Computed values

CdHg2ZnTeS3 (Cm) by SOGGA11-X -> calculated electronic band gap 2.07 eV
In4Al2As3P3 (P3m1) by HSE -> calculated electronic band gap 1.41 eV
monoclinic Ba2SiGeSe6 (C2, no. 5) by r²SCAN -> calculated electronic band gap 1.86 eV
Na2MnSnBr6 (R3) by HSE -> calculated electronic band gap 3.29 eV